Simulation summary

compound & symmetry & theory & result \\
\hline
In4SnBi & Pmma & r2SCAN & CIELAB lightness L* 93; a* coordinate in CIELAB color space -1; CIELAB b* (+ yellow, − blue) -1; C* 1 \\
zinc tellurite & P2₁/c, No. 14 & r2SCAN & occupation n_2p per O atom 5.1; O 2p-band center vs. VBM (occupied states) -2.99 eV \\
CuPuBr₅ & C2/c, No. 15 & r2SCAN+U+rVV10 & Br 4p-band center vs. VBM (occupied states) -2.27 eV \\
tricalcium magnesium disilicate & C2/c, No. 15 & r2SCAN & mean Bader effective charge Q_B of Ca 1.62 e; mean Bader effective charge Q_B of Mg 1.77 e; mean Bader effective charge Q_B of Si 3.30 e; mean Bader effective charge Q_B of O -1.65 e \\